Computed values

According to harmonic transition-state theory on RPBE//rev-vdW-DF2, the reaction Mo(CH2CHCH2)Cp(CO)* → Mo(CH2CHCH2)(CO)* + (Cp)* on Mo(110) (remark: DFT didn't follow the whole path) has a log10 of the forward rate constant in s⁻¹ (200 °C) of 1.8, a log10 of the forward rate constant in s⁻¹ (300 °C) of 3.8, a log10 of the forward rate constant in s⁻¹ (400 °C) of 5.2 and a log10 of the backward rate constant in s⁻¹ (300 °C, per site at unit coverages) of 0.8. At the harmonic transition-state theory on rev-vdW-DF2 level, *SiBr$_{3}$Cl → *SiBr$_{2}$Cl + *Br on Mo$_{3}$Si(110) (Si-terminated) (remark: this method missed its lab check on barriers; DFT didn't follow the whole path) shows a log10 of the forward rate constant in s⁻¹ (200 °C) of 11.7, a log10 of the forward rate constant in s⁻¹ (300 °C) of 11.8, a log10 of the forward rate constant in s⁻¹ (400 °C) of 12.0, a log10 of the backward rate constant in s⁻¹ (300 °C, per site at unit coverages) of -2.5 and a log10 of the reaction probability per collision from the gas (300 °C) of -0.3. According to harmonic transition-state theory on rev-vdW-DF2, the reaction CH3CH2CH2CH* → CH3CH2CH2C* + H* on Si-terminated ZrSi2(021) (axes c < a < b) (remark: this method missed its lab check on barriers) has a log10 of the forward rate constant in s⁻¹ (200 °C) of 6.2, a log10 of the forward rate constant in s⁻¹ (300 °C) of 7.4, a log10 of the forward rate constant in s⁻¹ (400 °C) of 8.2 and a log10 of the backward rate constant in s⁻¹ (300 °C, per site at unit coverages) of 3.9. At the harmonic transition-state theory on r2SCAN+rVV10//rev-vdW-DF2 level, the reaction cyclo[C(C)CHCHCHCH]* → cyclo[C(C)CCHCHCH]* + H* on Ir(211) (remark: the same calculation in rev-vdW-DF2 missed its lab check on barriers) shows a log10 of the forward rate constant in s⁻¹ (200 °C) of 6.1, a log10 of the forward rate constant in s⁻¹ (300 °C) of 7.4, a log10 of the forward rate constant in s⁻¹ (400 °C) of 8.2 and a log10 of the backward rate constant in s⁻¹ (300 °C, per site at unit coverages) of 4.5. According to harmonic transition-state theory on r2SCAN+rVV10//rev-vdW-DF2, the reaction Ti(NH)Cl2* → TiNCl2* + H* on N/Ti-terminated TiN(100) (remark: the same calculation in rev-vdW-DF2 missed its lab check on barriers) has a log10 of the forward rate constant in s⁻¹ (200 °C) of 0.2, a log10 of the forward rate constant in s⁻¹ (300 °C) of 2.3, a log10 of the forward rate constant in s⁻¹ (400 °C) of 3.8 and a log10 of the backward rate constant in s⁻¹ (300 °C, per site at unit coverages) of 6.9. At the harmonic transition-state theory on rev-vdW-DF2 level, the surface reaction CH$_{3}$CH$_{2}$I_ads → CH$_{2}$CH$_{2}$I_ads + H_ads on single-crystal Cu(111) (remark: this method missed its lab check on barriers; a reactant or product has no intact minimum) shows a log10 of the forward rate constant in s⁻¹ (200 °C) of -4.7, a log10 of the forward rate constant in s⁻¹ (300 °C) of -1.7, a log10 of the forward rate constant in s⁻¹ (400 °C) of 0.4 and a log10 of the reaction probability per collision from the gas (300 °C) of -12.2. According to harmonic transition-state theory on optB88-vdW//rev-vdW-DF2, the reaction Ru(Cp)* + O* → Ru* + cyclo[CH(O)CHCHCHCH]* on Ru(0001) (remark: the same calculation in rev-vdW-DF2 missed its lab check on barriers; the saddle is only one stage's, and another may be higher; DFT didn't follow the whole path) has a log10 of the forward rate constant in s⁻¹ (200 °C, per site at unit coverages) of -14.6, a log10 of the forward rate constant in s⁻¹ (300 °C, per site at unit coverages) of -10.1, a log10 of the forward rate constant in s⁻¹ (400 °C, per site at unit coverages) of -7.0 and a log10 of the backward rate constant in s⁻¹ (300 °C, per site at unit coverages) of 4.7. According to harmonic transition-state theory on rev-vdW-DF2, the reaction Mo((CH3)3CN)* → Mo* + (CH3)3CN* on Mo/N-terminated β-Mo2N(001) (remark: this method missed its lab check on barriers; the program warned about an electronic state; the barrier may be too low, as DFT didn't follow the whole path) has a log10 of the forward rate constant in s⁻¹ (200 °C) of 2.0, a log10 of the forward rate constant in s⁻¹ (300 °C) of 4.0 and a log10 of the forward rate constant in s⁻¹ (400 °C) of 5.3. According to harmonic transition-state theory on optB88-vdW//rev-vdW-DF2, the reaction CH2CH* → C2H2* + H* on Si-terminated MnP-type RhSi(011) (axes b < a < c) (remark: the same calculation in rev-vdW-DF2 missed its lab check on barriers) has a log10 of the forward rate constant in s⁻¹ (200 °C) of -0.6, a log10 of the forward rate constant in s⁻¹ (300 °C) of 1.5, a log10 of the forward rate constant in s⁻¹ (400 °C) of 3.0 and a log10 of the backward rate constant in s⁻¹ (300 °C, per site at unit coverages) of 3.1. At the harmonic transition-state theory on RPBE//rev-vdW-DF2 level, *Ta(CH$_{3}$)$_{2}$Cl$_{2}$ → *Ta(CH$_{3}$)$_{2}$Cl + *Cl on TaSi$_{2}$(10-12) (Si-terminated) (remark: the surface itself rearranges) shows a log10 of the forward rate constant in s⁻¹ (200 °C) of 6.2, a log10 of the forward rate constant in s⁻¹ (300 °C) of 7.3, a log10 of the forward rate constant in s⁻¹ (400 °C) of 8.1 and a log10 of the backward rate constant in s⁻¹ (300 °C, per site at unit coverages) of 0.8. At the harmonic transition-state theory on r2SCAN+rVV10//rev-vdW-DF2 level, the reaction Pt(acac)* → Pt* + acac* on Pt(111) (acac: acetylacetonate) (remark: the same calculation in rev-vdW-DF2 missed its lab check on barriers) shows a log10 of the forward rate constant in s⁻¹ (200 °C) of 5.9, a log10 of the forward rate constant in s⁻¹ (300 °C) of 7.1, a log10 of the forward rate constant in s⁻¹ (400 °C) of 7.9 and a log10 of the backward rate constant in s⁻¹ (300 °C, per site at unit coverages) of 11.2. At the harmonic transition-state theory on RPBE//rev-vdW-DF2 level, the reaction CpH* → (Cp)* + H* on Ni/Si-terminated NiSi(010) (axes b < a < c) shows a log10 of the forward rate constant in s⁻¹ (200 °C) of 5.1, a log10 of the forward rate constant in s⁻¹ (300 °C) of 6.5, a log10 of the forward rate constant in s⁻¹ (400 °C) of 7.6, a log10 of the backward rate constant in s⁻¹ (300 °C, per site at unit coverages) of 6.1 and a log10 of the reaction probability per collision from the gas (300 °C) of -3.6.